Computed values

Fe5SiB2 in I4/mcm, no. 140 was studied in r2SCAN, where its compression modulus equals 205 GPa.
the A15 Mo3Ir(210) surface was studied in LDA, where its surface energy σ equals 3.27 J m-2.
Within r²SCAN+DMFT at 600 K with a fixed double counting, paramagnetic, Y2ScFeGe3 in C2/m, no. 12 (double counting: fixed, bands: r2scan, kelvin: 600) is found to have an Eg (DMFT, paramagnetic) of 0.0 eV, a largest screened local moment along one axis from paramagnetic DMFT of 0.98 Bohr magnetons and a maximum instantaneous local moment along a single axis (DMFT) of 2.04 Bohr magnetons.
CaO3 in Aea2, no. 41 was studied in HSE06, where its ΔHf equals -1.40 eV/atom.
Within r²SCAN+U, NiVO4 in C2/m, no. 12 is found to have a D_calc of 4.31 g/cm^3 and a ΔE vs. competing phases of 117 meV per atom.
Within r²SCAN+rVV10, PbBi4Te7 in P-3m1, no. 164 is found to have a shear modulus of 19 GPa and a tensile modulus of 48 GPa.
the Fe7Ga(112) surface in I4/mmm, no. 139 was studied in r2SCAN, where its surface energy σ equals 2.32 J m-2.
Within r2SCAN, the MgMo2O5(011) surface in Cmcm, no. 63 is found to have a surface energy σ of 0.92 J m-2.